Computed values

hexagonal TaCr<sub>5</sub>N<sub>6</sub> in P-6m2, -1.5% isotropic strain within the (0001) plane by MACE-MPA-0 (machine-learned potential) -> elastic strain energy 5.415 meV/atom, mean in-plane stress (negative in compression) -6.721 GPa
MgAl in Fd-3m by MACE-MPA-0 (machine-learned potential) -> relative energy E<sub>rel</sub> (reference: R-3m ordering) 12.56 meV/atom